When the K$_2$TeBr$_4$I$_2$(001) surface (space group C2/m, no. 12) (12.9 Å slab) is calculated with DFT-PBEsol, the EA is 4.04 eV.

When an arsenic-on-selenium substitution (AsSe) in a sheet of Th$_2$S$_2$SeH$_2$ (1/4 substitution) is calculated with r2SCAN+D4, the EA is 6.91 eV.

When the RbScS$_2$(11$\bar{2}$0) surface (space group R$\bar{3}$m, no. 166) (7.6 Å slab) is calculated with r2SCAN+D3(BJ)-ATM, the EA is 2.19 eV.

We ran N12-SX on the CsAlH$_2$(100) surface (space group Cmcm, no. 63) (14.8 Å slab) and found that its EA is 1.73 eV.

We ran DFT-r2SCAN on the RbTlS(110) surface (space group C2/m, no. 12) (4.2 Å slab) and found that its EA is 1.99 eV.

When the K$_2$CdGeO$_4$(100) surface (space group I$\bar{4}$, no. 82) (8.8 Å slab) is calculated with r2SCAN+D3(BJ)-ATM, the EA is 3.29 eV.

In the lab, SiO2 (amorphous) shows an electron affinity of 0.9 eV (300 K, approximate). When the (100) surface plane of stishovite (SiO$_2$) (space group P4$_2$/mnm, no. 136) (6.3 Å slab) is calculated with revTPSS, the EA is 3.77 eV.

When HfO2 (phase not stated) is measured, the electron affinity is 2.7 eV. We ran r2SCAN+D3(BJ)-ATM on the t-HfO$_2$(101) surface (11.7 Å slab) and found that its EA is 2.26 eV.

When the (010) surface of Tl2HgSe2 (space group Pbam) (5.7 Å film) is calculated with DFT-PBEsol, the EA is 3.73 eV.

We ran DFT-PBEsol on the ScCuSe$_2$(100) surface (space group C2/m, no. 12) (12.5 Å slab) and found that its EA is 4.43 eV.

When the SnGe$_4$SSe$_4$(11$\bar{2}$0) surface (space group R3m, no. 160) (7.9 Å slab) is calculated with DFT-HSE06, the EA is 3.79 eV.

When a 2D slab of SbSeCl (space group R$\bar{3}$m, no. 166) (N = 3 layers) is calculated with r2SCAN+D4 (remark: doubtful), the EA is 5.34 eV.

We ran DFT-r2SCAN on the Cs$_2$CaI$_4$(100) surface (space group I4/mmm, no. 139) (12.1 Å slab) and found that its EA is 1.42 eV.

When the Rb$_5$H$_3$Cl$_2$(010) surface (space group C2/m, no. 12) (4.3 Å slab) is calculated with r2SCAN+D4 (remark: doubtful: the cells may differ in a second way, such as a distortion that only some of them made, so their differences needn't come from the stated change), the EA is 0.49 eV.

We ran rev-vdW-DF2 on a 2D slab of Hf$_2$ZrSnS$_8$ (space group Pm, no. 6) (N = 2 layers) and found that its EA is 5.92 eV.

We ran DFT-PBEsol on the CsLuTe$_2$(11$\bar{2}$0) surface (space group R$\bar{3}$m, no. 166) (6.6 Å slab) and found that its EA is 2.84 eV.

We ran WC on the (010) surface of Ga2AlAsSe3 (space group Cm) (5.8 Å film) (remark: doubtful: the cell's symmetry or starting geometry may have kept it from a lower structure) and found that its EA is 4.46 eV.

When the (101) surface of AuGaSe2 (space group P42/m) (4.4 Å film) is calculated with DFT-PBEsol, the EA is 3.87 eV.

When a (0 0 1)-oriented surface of BaSnF6 (barium hexafluorostannate) (space group Fm-3m, cubic) (13.6 Å film) is calculated with TASK, the EA is 1.46 eV.

When the Ruddlesden-Popper Sr$_3$Fe$_2$O$_6$(101) surface (3.7 Å slab) is calculated with DFT-r2SCAN (remark: not the ground state), the EA is 2.75 eV.

When the Cs$_3$AgF$_4$(100) surface (space group Immm, no. 71) (8.1 Å slab) is calculated with WC, the EA is 0.72 eV.

When the Ca$_2$MgS$_3$(001) surface (space group Immm, no. 71) (11.6 Å slab) is calculated with HISS, the EA is 1.45 eV.

We ran DFT-HSE06 on the CaIr$_2$O$_6$(10$\bar{1}$1) surface (space group P$\bar{3}$1m, no. 162) (6.6 Å slab) (remark: doubtful) and found that its EA is 5.01 eV.

When the LiBi$_3$O$_4$At$_2$(110) surface (space group Amm2, no. 38) (4.0 Å slab) is calculated with DFT-HSE06, the EA is 2.94 eV.

We ran WC on the RbLiCl$_2$(100) surface (space group P4/nmm, no. 129) (11.8 Å slab) and found that its EA is 1.52 eV.

When the (110) surface of CdZnTe2 (space group Pmc21) (3.8 Å film) is calculated with HSE12, the EA is 3.02 eV.

When a 2D sheet of SiSbTe3 (space group R-3) (4 layers) is calculated with HSE06+D3, the EA is 3.86 eV.

When the (001) surface of Zn2ZrF8 (space group C2/m) (8.5 Å film) is calculated with DFT-r2SCAN, the EA is 3.04 eV.

We ran DFT-PBEsol on the RbBa$_2$TaO$_5$(100) surface (space group Immm, no. 71) (6.1 Å slab) and found that its EA is 1.41 eV.

We ran DFT-r2SCAN on the (11-20) surface of BaPtTe (space group P63/mmc) (6.9 Å film) and found that its EA is 2.97 eV.

When a 2D slab of ZrSn$_3$Se$_8$ (space group P2/m, no. 10) (N = 2 layers) is calculated with rVV10, the EA is 5.97 eV.

When a (001)-oriented film of IrBiO$_4$ (~7 Å thick, indexed on the ordered crystal's axes, outermost Bi replaced by P) is calculated with DFT-HSE06, the EA is 7.07 eV.